First-principles data

* VK4Br6 (Im-3m): r2SCAN with spin-orbit coupling in second variation orbital magnetic moment of the most magnetic atom (r2SCAN) -0.007 μB
* AlCrSbO6 (C2/m): r2SCAN+U (remark: the magnetic order is undecided) maximum local magnetic moment 2.00 μB, saturation magnetisation μ_0M_s 0.26 T, modulus of the electron spin polarization P(E_F) 100 %, magnetic energy difference ΔE = E_other − E_FM (lowest-energy other order) 0.0 meV per magnetic atom